{"compound": "diffusion of the Si self-interstitial along the (112)[1-10] symmetric tilt grain boundary in C11b MoSi2", "method": "DFT-PBEsol", "remark": "not checked against measurements", "migration barrier in the easiest direction minus the bulk's, plus the segregation energy [eV]": -3.38}